Compound & Space group & Case & Functional & Remark & Result \\
\hline
Mg/Ta co-substituted wurtzite AlN with cation-site fractions of 16.7% Mg and 8.33% Ta & - & unstressed, disorder represented by a single Al$_{36}$Mg$_8$Ta$_4$N$_{48}$ quasirandom cell & r²SCAN+rVV10 & - & density 4.029 g/cm³; effective polar phonon frequency (perpendicular to c) 633 cm-1; effective polar phonon frequency (along c) 569 cm-1 \\
solid W(C5H4tBu)2H2 & - & hypothetical molecular crystal, P$\bar{1}$, primitive cell containing 2 f.u., structure prototype: the Mo analog & rev-vdW-DF2 & - & density 1.801 g/cm³ \\
tetragonal (P42/nmc) ZrO$_2$ doped with 6.25 at.% Si (cation basis) & - & in-plane lattice fixed to the polar phase's (111) plane at -1% biaxial strain, most stable orientation of this phase, one Zr$_{30}$Si$_2$O$_{64}$ special quasirandom structure & r²SCAN+rVV10 & the tetragonal cell is distorted, and is tetragonal only on average & density 5.904 g/cm³; effective polar phonon frequency 177 cm-1 \\
Zn/Hf co-substituted wurtzite AlN with cation-site fractions of 8.33% Zn and 8.33% Hf & - & unstressed, disorder represented by a single Al$_{40}$Zn$_4$Hf$_4$N$_{48}$ quasirandom cell & r²SCAN+rVV10 & - & density 4.353 g/cm³; effective polar phonon frequency (perpendicular to c) 636 cm-1; effective polar phonon frequency (along c) 534 cm-1 \\
vacancy-compensated N-doped tetragonal Hf$_{0.5}$Zr$_{0.5}$O$_2$ (P42/nmc), with N on 6.25% of anion sites and vacancies on 3.12% of O sites & - & unstressed, disorder represented by a single Hf$_{16}$Zr$_{16}$O$_{58}$N$_4$ quasirandom cell & r²SCAN+rVV10 & the tetragonal cell is distorted, and is tetragonal only on average & density 8.287 g/cm³ \\
Al3Li & Pm-3m & antisite disorder, long-range order parameter 0.00, where 1 is ordered and 0 random & PBEsol & - & density 2.25 g/cm³; volume change from the perfect crystal with as many sites (uncertain by 0.5 points or more) 1.4 % \\
TiAl & P4/mmm & randomly distributed substitutional Al on Ti sites, 5.9 defects per 100 lattice sites, i.e. 12% of the Ti sublattice & PBEsol & - & density 3.81 g/cm³; volume change from the perfect crystal with as many sites (uncertain by 0.5 points or more) 0.0 % \\
wurtzite-type GaN with indium substituted on 33.3% of the cation sites & - & (0001) thin film under -1% biaxial strain, one quasirandom Ga$_{32}$In$_{16}$N$_{48}$ supercell & r²SCAN+rVV10 & - & density 6.612 g/cm³; effective polar phonon frequency (perpendicular to c) 529 cm-1; effective polar phonon frequency (along c) 505 cm-1 \\
Y,Ce-codoped m-Hf$_{0.5}$Zr$_{0.5}$O$_2$ (P21/c), 6.25% Y and 3.12% Ce per cation site, compensating V_O on 1.56% of O sites & - & unstressed, disorder represented by a single Zr$_{15}$Hf$_{14}$Y$_2$CeO$_{63}$ quasirandom cell & r²SCAN+rVV10 & - & density 7.623 g/cm³; effective polar phonon frequency 340 cm-1 \\
Sc-substituted wurtzite GaN (33.3% of all cation sites) with neighboring c-plane cation layers filled one by one & - & fully relaxed Ga$_{32}$Sc$_{16}$N$_{48}$ supercell & r²SCAN+rVV10 & - & density 5.098 g/cm³; effective polar phonon frequency (perpendicular to c) 536 cm-1; effective polar phonon frequency (along c) 504 cm-1 \\
beryllium-doped tetragonal HfO$_2$ (space group P42/nmc) with Be on 3.12% of its cation sites and compensating vacancies on 1.56% of its O sites & - & unstressed, disorder represented by a single Hf$_{31}$BeO$_{63}$ quasirandom cell & r²SCAN+rVV10 & the tetragonal cell is distorted, and is tetragonal only on average & density 10.302 g/cm³ \\
wurtzite-type Al$_{0.67}$Sc$_{0.33}$N with lanthanum substituted on 4.17% of the cation sites & - & unstressed, disorder represented by a single Al$_{30}$Sc$_{16}$La$_2$N$_{48}$ quasirandom cell & r²SCAN+rVV10 & - & density 3.614 g/cm³; effective polar phonon frequency (perpendicular to c) 574 cm-1; effective polar phonon frequency (along c) 455 cm-1 \\
Hf$_{0.5}$Zr$_{0.5}$O$_2$ with the monoclinic P21/c crystal structure & - & in-plane lattice fixed to the polar phase's (111) plane at +1% biaxial strain, most stable orientation of this phase, one Hf$_{16}$Zr$_{16}$O$_{64}$ special quasirandom structure & r²SCAN+rVV10 & - & density 8.373 g/cm³; effective polar phonon frequency 343 cm-1 \\
solid Al(thf)Br3 & - & molecular crystal, space group P21, an ordered model of a disordered crystal & rev-vdW-DF2 & - & density 2.339 g/cm³; lattice constant along the unique axis 10.723 Å; lowest optical phonon wavenumber at Γ 20 cm-1 \\
Al,Y-codoped m-ZrO$_2$ (P21/c), 3.12% Al and 3.12% Y per cation site, compensating V_O on 1.56% of O sites & - & unstressed, disorder represented by a single Zr$_{30}$AlYO$_{63}$ quasirandom cell & r²SCAN+rVV10 & - & density 5.731 g/cm³; effective polar phonon frequency 345 cm-1 \\
solid Ru(C5H4Me)(CO)2I & - & 2 formula units per primitive cell of the P$\bar{1}$ molecular crystal & rev-vdW-DF2 & - & density 2.484 g/cm³; lowest optical phonon wavenumber at Γ 25 cm-1 \\
Y,Sc-codoped m-HfO$_2$ (P21/c), 6.25% Y and 6.25% Sc per cation site, compensating V_O on 3.12% of O sites & - & unstressed, disorder represented by a single Hf$_{28}$Y$_2$Sc$_2$O$_{62}$ quasirandom cell & r²SCAN+rVV10 & - & density 9.372 g/cm³; effective polar phonon frequency 342 cm-1 \\
TaB$_2$ in the amorphous state & - & without spin polarization & PBEsol on rescaled r²SCAN cells & not checked against measurements; a learned potential made the glass & density 11.41 g/cm³ \\
solid In(iPr-guan)2(NMe2) & - & hypothetical molecular crystal, P21/c, primitive cell containing 4 f.u., structure prototype: the Ga analog & rev-vdW-DF2 & - & density 1.278 g/cm³; lattice constant along the unique axis 16.357 Å \\
Hf$_{0.5}$Zr$_{0.5}$O$_2$ (polar orthorhombic Pca2₁) doped with Gd on 6.25% of the cation sublattice and charge-balanced by vacancies on 1.56% of O sites & - & (111) thin film under -3% biaxial strain, one quasirandom Hf$_{15}$Zr$_{15}$Gd$_2$O$_{63}$ supercell & r²SCAN+rVV10 & - & density 8.471 g/cm³; effective polar phonon frequency 308 cm-1 \\
Al$_3$Sc & Pm$\bar{3}$m & randomly located hydrogen interstitial defects (H_i), 12.0 per 100 host sites, initial site from a DFT search & PBEsol & the interstitials may not be on their most stable site & density 3.04 g/cm³; volume change from the perfect crystal with as many sites (uncertain by 0.5 points or more) 1.9 % \\
NiSi & Pnma & randomly located nitrogen interstitial defects (N_i), 6.2 defects per 100 lattice sites & PBEsol & a cell changed shape, which a film might not allow & density 5.97 g/cm³; volume change from the perfect crystal with as many sites (uncertain by 0.5 points or more) 4.0 % \\
monoclinic (P21/c) ZrO2 with Y on 12.5% of the cation sites and compensating vacancies on 3.12% of the O sites, with the dopants filling adjacent cation planes in turn, normal to the polar phase's b axis & - & stress-free, Zr28Y4O62 cell & r²SCAN+rVV10 & - & density 5.684 g/cm³; effective polar phonon frequency 338 cm-1 \\
NiAl & Pm-3m & randomly placed interstitial N atoms, 11.8 per 100 lattice sites & PBEsol & - & density 5.81 g/cm³; volume change from the perfect crystal with as many sites (uncertain by 0.5 points or more) 8.8 % \\